* GaAu2Mn (Fm-3m), +2.4% uniaxial strain along [110]: HSE06 volume 17 Å³ per atom
* CrC2 (P6_422): PET-OMat-S (machine-learned potential) volume 7 Å³ per atom